CuCo2Ru3 (P3m1)
functional: GGA-PBEsol
DOS near EF (about ±0.4 eV): 0.891 states/eV per atom
spin polarization near EF: -24.20 %
highest spin magnetic moment among all atomic sites: 1.705 μ_B

WTiSi2O8 (Pmm2), superlattice period 2 + 2
functional: r²SCAN
DOS near EF (about ±0.4 eV): 0.267 states/eV per atom
spin polarization near EF: 37.53 %
highest spin magnetic moment among all atomic sites: 0.542 μ_B

TiSnS4 (C2/m)
functional: rev-vdW-DF2
DOS near EF (about ±0.4 eV): 0.256 states/eV per atom

GaNb (I41/amd)
functional: GGA-PBEsol
DOS near EF (about ±0.4 eV): 0.343 states/eV per atom

zvyagintsevite (PbPd3)
functional: r²SCAN
DOS near EF (about ±0.4 eV): 0.460 states/eV per atom

IrYAs (I41md)
functional: r²SCAN
DOS near EF (about ±0.4 eV): 0.460 states/eV per atom

211 MAX phase AlV2C
functional: r²SCAN
DOS near EF (about ±0.4 eV): 0.538 states/eV per atom

Sc3LaP4 (Cmmm)
functional: r²SCAN
DOS near EF (about ±0.4 eV): 0.113 states/eV per atom

Rh3Ir3Pu2B4 (P6/mmm), superlattice period 2 + 2
functional: r²SCAN
DOS near EF (about ±0.4 eV): 0.582 states/eV per atom
spin polarization near EF: 59.23 %
highest spin magnetic moment among all atomic sites: 5.364 μ_B

TaCoNiAl (R-3m), 2 + 2 superlattice
functional: GGA-PBEsol
DOS near EF (about ±0.4 eV): 0.757 states/eV per atom
spin polarization near EF: -1.60 %
Voigt–Reuss–Hill shear modulus: 65.03 GPa
aggregate Young's modulus Y (VRH): 177.2 GPa
highest spin magnetic moment among all atomic sites: 0.465 μ_B
Poisson's ratio from the Hill-averaged bulk and shear moduli: 0.362

orthorhombic IrV
functional: WC
DOS near EF (about ±0.4 eV): 0.753 states/eV per atom

CaNi2GeSi (P4/nmm)
functional: HISS
DOS near EF (about ±0.4 eV): 0.352 states/eV per atom

HfTiSeTe3 (Pm)
functional: HSE06+D3(BJ)
DOS near EF (about ±0.4 eV): 0.222 states/eV per atom

LaScAl4 (F-43m), 1 + 1 superlattice
functional: LDA
DOS near EF (about ±0.4 eV): 0.609 states/eV per atom

CrRu2ZnGa (Pmmn), 2 + 2 superlattice
functional: GGA-PBEsol
DOS near EF (about ±0.4 eV): 0.547 states/eV per atom
spin polarization near EF: 45.53 %
highest spin magnetic moment among all atomic sites: 1.261 μ_B

Co4NbTi (Pmma), superlattice period 2 + 2
functional: PBEsol+SOC
DOS near EF (about ±0.4 eV): 1.562 states/eV per atom
highest spin magnetic moment among all atomic sites: 0.588 μ_B
maximum absolute local orbital moment: 0.040 μ_B

TiTaSi (P4/nbm), superlattice period 2 + 2
functional: HSE06
DOS near EF (about ±0.4 eV): 0.421 states/eV per atom

Nb2Mo4Co3Ru3 (Pmm2), 1 + 1 superlattice
functional: LDA
DOS near EF (about ±0.4 eV): 1.078 states/eV per atom

TiVB2 (Amm2), 1 + 1 superlattice
functional: GGA-PBEsol
DOS near EF (about ±0.4 eV): 0.444 states/eV per atom

ordered IrCoSi0.5Ge0.5 (P4mm), superlattice period 1 + 1
functional: WC
DOS near EF (about ±0.4 eV): 1.097 states/eV per atom
spin polarization near EF: -20.83 %
highest spin magnetic moment among all atomic sites: 0.707 μ_B

Ni3RuFeCa (P6/mmm), superlattice period 1 + 1
functional: LDA
DOS near EF (about ±0.4 eV): 1.240 states/eV per atom
spin polarization near EF: -37.90 %
highest spin magnetic moment among all atomic sites: 2.665 μ_B

Os2MnCoSn8 (P4212), 2 + 2 superlattice
functional: r²SCAN
DOS near EF (about ±0.4 eV): 0.493 states/eV per atom
spin polarization near EF: -31.28 %
highest spin magnetic moment among all atomic sites: 3.332 μ_B

CdY3N (P4/mmm)
functional: r²SCAN
DOS near EF (about ±0.4 eV): 0.925 states/eV per atom

Co5W (Cmmm)
functional: r²SCAN
DOS near EF (about ±0.4 eV): 0.906 states/eV per atom
spin polarization near EF: -45.99 %
highest spin magnetic moment among all atomic sites: 1.552 μ_B